First-principles data

Hf2Rh3Ir3 (space group Pmmm) by r2SCAN -> ρλ figure of merit along the worst transport axis 8.97 ×10⁻¹⁶ Ω m²
CuAg4In (space group P4/mmm) by r2SCAN -> ρλ figure of merit along the worst transport axis 10.9 ×10⁻¹⁶ Ω m²
CuRuO4 (space group Pnc2) by r2SCAN+U -> ρλ figure of merit along the worst transport axis 146 ×10⁻¹⁶ Ω m²
W2Rh3Ir3 (space group Pm) by r2SCAN -> ρλ figure of merit along the worst transport axis 12.9 ×10⁻¹⁶ Ω m²